Calculated properties

P63mc InN containing 2.0×10²¹ cm⁻³ of Ge_In substitutional defects (6.25% of In sites), neutral dopants in a periodic supercell, undoped r2SCAN lattice parameters, without SOC by HSE06 on r2SCAN geometries (remark: this method missed its lab check) -> calculated Δ(EC − EV) on doping for the host-like band edges -0.294 eV
ZnSe:P (F-43m, [P] = 1.4×10²¹ cm⁻³, 6.25% of the Se sublattice), neutral dopants in a periodic supercell, undoped r2SCAN lattice parameters, without SOC by r²SCAN (remark: the same calculation in HSE06 missed its lab check) -> calculated Δ(EC − EV) on doping for the host-like band edges -0.041 eV
ZnTe (F-43m) with In replacing 1.56% of the Zn atoms (2.8×10²⁰ cm⁻³), non-SOC calculation, ordered array of charge-neutral dopants, undoped r2SCAN+rVV10 cell parameters by LAK on r2SCAN geometries (remark: not checked against measurements; other states lie between the host-like edges) -> calculated Δ(EC − EV) on doping for the host-like band edges -0.021 eV
SiGe (F-43m) with Tl replacing 1.56% of the Si atoms (3.7×10²⁰ cm⁻³), ordered-alloy model without spin-orbit coupling, periodic arrangement of neutral dopant atoms, undoped bulk r2SCAN cell dimensions by LAK on r2SCAN geometries (remark: the same calculation in HSE06 missed its lab check) -> calculated Δ(EC − EV) on doping for the host-like band edges -0.157 eV
GaAs (F-43m) with Al replacing 3.12% of the Ga atoms (6.9×10²⁰ cm⁻³), neutral dopants in a periodic supercell, undoped r2SCAN lattice parameters, without SOC by TASK on r2SCAN geometries (remark: the same calculation in HSE06 missed its lab check) -> calculated Δ(EC − EV) on doping for the host-like band edges 0.047 eV